Computed values

N_O in amorphous In-Ga-Zn-O (In:Ga:Zn = 1:3:2), site: O, original bonds: O–Ga 1.82 Å, O–Ga 1.83 Å, O–Zn 1.99 Å; DD-PBE0 (remark: a learned potential made the glass; not checked against measurements, and a related check on crystals missed; one site in one model); E$_{CBM}$ - E(1-/1+) 1.73 eV; E(1-/1+) - E$_{VBM}$ 2.25 eV
O_i in a-In-Zn-O (In:Zn = 2:1), at a site where it rests at charge 0 as a peroxide ion, with O bonded to Zn at 2.02 Å, In at 2.31 Å, and O bonded to In at 2.12 Å, Zn at 2.15 Å, Zn at 2.16 Å; hybrid DFT (HSE06) (remark: a learned potential made the glass; not checked against measurements, and a related check on crystals missed; a single hole may be bound too weakly; one site in one model; a lower form of another sort isn't counted); E$_{CBM}$ - E(1-/0) -0.05 eV; E$_{CBM}$ - E(2-/1-) 1.02 eV; E(1-/0) - E$_{VBM}$ 1.89 eV; E(2-/1-) - E$_{VBM}$ 0.82 eV
interstitial O in amorphous InGaZnO4, at a site where it rests at charge 0 as a peroxide ion, with O bonded to Ga at 1.86 Å, and O bonded to Zn at 2.01 Å, In at 2.15 Å; HISS (remark: a learned potential made the glass; not checked against measurements, and a related check on crystals missed; one site in one model); E$_{CBM}$ - E(2-/0) 1.30 eV; E(2-/0) - E$_{VBM}$ 2.15 eV
O vacancy holding two H in amorphous In-Ga-Zn oxide (In:Ga:Zn = 1:3:6), average over sites; DD-PBE0 (remark: a learned potential made the glass; not checked against measurements); E$_{CBM}$ - E(0/2+) 0.20 eV; thermodynamic transition level ε(+2/0) measured downwards from the CBM, after any downhill hop in each charge state 0.28 eV
oxygen interstitial defect in amorphous In-Ga-Zn oxide of metal composition In:Ga:Zn = 10:1:1, site forming a peroxide in charge state 0, one O bonded to Zn (2.00 Å) and In (2.14 Å), the other to two In (2.17 and 2.41 Å); DFT (r2SCAN) (remark: a learned potential made the glass; not checked against measurements, and a related check on crystals missed; the RPA puts such levels lower in energy; one site in one model); E$_{CBM}$ - E(2-/0) 0.48 eV
hole-induced peroxide defect (self-trapped holes, net charge +2) in amorphous In-Ga-Zn oxide of atomic ratio In:Ga:Zn = 2:1:1, within a few Å of an O site at E$_V$, initially d(O–Ga) = 1.84 Å and d(O–Zn) = 1.87, 1.89 Å; DFT (r2SCAN) (remark: a learned potential made the glass; not checked against measurements, and a related check on crystals missed; one site in one model; the holes would rather be in the valence band); E$_{CBM}$ - E(0/2+) 1.12 eV; E(0/2+) - E$_{VBM}$ -0.08 eV
H_i in amorphous Ga$_2$O$_3$, simulation cell of 180 atoms, sample ID 4; HISS (remark: a learned potential made the glass; not checked against measurements); position of the (+1/-1) defect level below the bottom of the conduction band (energetically most favourable site for each charge, hydride centres only at -1) 0.34 eV; defect level +1/-1 below E$_C$ (positive = below the CBM), with each charge state at its minimum-energy site 0.37 eV
H_i in a-In-Ga-O (In:Ga = 3:1), simulation cell of 180 atoms, sample ID 7; HSE06 (relaxed in HSE06) (remark: a learned potential made the glass; not checked against measurements; the RPA puts such levels lower in energy); position of the (+1/-1) defect level below the bottom of the conduction band (energetically most favourable site for each charge, hydride centres only at -1) -1.12 eV; defect level +1/-1 below E$_C$ (positive = below the CBM), with each charge state at its minimum-energy site -0.78 eV
H_i in a-In-Zn-O (In:Zn = 5:1), mean of the samples; DD-PBE0 (remark: a learned potential made the glass; not checked against measurements; some of its traps are shallow in r2SCAN, and may ionise in a larger cell); defect level +1/-1 below E$_C$ (positive = below the CBM), with each charge state at its minimum-energy site -0.60 eV
oxygen interstitial defect in amorphous In-Ga-Zn oxide of metal composition In:Ga:Zn = 1:1:2, site forming a peroxide in charge state 0, one O bonded to Ga (1.94 Å) and two Zn (1.98 and 2.24 Å), the other to two Zn (2.09 and 2.22 Å); DFT (r2SCAN) (remark: a learned potential made the glass; not checked against measurements, and a related check on crystals missed; a single hole may be bound too weakly; one site in one model); E$_{CBM}$ - E(1-/0) 0.95 eV; E$_{CBM}$ - E(2-/1-) 0.92 eV; E(1-/0) - E$_{VBM}$ 0.41 eV; E(2-/1-) - E$_{VBM}$ 0.44 eV
N_O in amorphous In-Ga-Zn-O (In:Ga:Zn = 3:2:1), O site, originally CN = 3 with r(O–In) = 2.08, 2.13, 2.27 Å; DD-PBE0 (remark: a learned potential made the glass; not checked against measurements, and a related check on crystals missed; one site in one model); E$_{CBM}$ - E(1-/1+) 1.10 eV; E(1-/1+) - E$_{VBM}$ 2.14 eV
oxygen vacancy (V_O) in amorphous indium gallium zinc oxide with In:Ga:Zn = 4:2:3, average over sites; hybrid DFT (HSE06) (remark: a learned potential made the glass; not checked against measurements; the RPA puts such levels lower in energy; leaves out sites that trap nothing, so probably too deep for the whole film; some of its traps are shallow in r2SCAN, and may ionise in a larger cell); E$_{CBM}$ - E(0/2+) -0.21 eV; thermodynamic transition level ε(+2/0) measured downwards from the CBM, after any downhill hop in each charge state -0.39 eV; +2/0 charge transition level below the conduction-band edge, without any site change between charge states 0.02 eV